- unsupported (101) nanosheet comprising 6 cationic layers of t-ZrO₂ (P42/nmc), 3.6 × 3.6 × 5.2 Å indexing cell, 2 H₂O per face, 2 Zr replaced by Y and 1 missing O per 45 Å² cell, dopants in the middle layers: LDA on r2SCAN+rVV10 geometries (remark: not checked against measurements; sensitive to the arrangement of H) absolute change in vacuum-level offset upon doping 0.33 eV